DFT results

Ti4AlC2As in P-6m2, No. 187, uniaxial strain ∥ [1-100]: +2% by MACE-MPA-0 (machine-learned potential) → average volume per atom 14 Å³ per atom
Ga4As3P in Cm, No. 8, -3% biaxial strain parallel to (001) by DFT-PBEsol → longest Ga–neighbour distance in the first coordination sphere 2.439 Å, εzz (z normal to the (001) plane) 2.162 %
SrPbTi2S6 in P4/mmm by rSCAN (remark: doubtful: it includes the strain energy of another functional's geometry) → formation enthalpy -1.3 eV per atom
CdZnO2 in P-4m2, No. 115 by DFT (LDA) → average volume per atom 13 Å³ per atom
YScGaN3 in Imm2 by MS2 (remark: doubtful: it includes the strain energy of another functional's geometry) → formation enthalpy -1.2 eV per atom
SnSi3 in Pmn2_1, No. 31, +5.4% shear deformation between [010] and [100] by PET-MAD-S 1.6 (machine-learned potential) → E(ε) − E(0) 6.567 meV atom⁻¹, τ 1.695 GPa
Sr2RuSnO6 in I4/m by SevenNet-0 (machine-learned potential) → lowest zone-center optical phonon frequency (negative if imaginary) -81.14 cm-1
Li2TaVSe6 in R3 by PET-OMAD-S (machine-learned potential) (remark: without LO-TO splitting) → ω_max(Γ) 334 cm-1
WMoTe4 in Pmmn, +0.75% uniaxial strain along [001] by rVV10 → calculated VBM–CBM gap 0.7 eV
SnCdSSe, free-standing 2D crystal, in-plane εxx = εyy = +1.6% by DFT (LDA) → E(ε) − E(0) 1.874 meV atom⁻¹, mean normal membrane stress (tension positive) 0.430 N/m
IrCu7 in P4/mmm, No. 123, uniaxial strain ∥ [110]: -0.75% by DFT-PBEsol → average strain perpendicular to the loading direction 0.261 %
CrF2 in P2_1/c, No. 14, uniaxial strain ∥ [100]: +1.5% by DFT-PBE → effective mass of electrons 2.58 m₀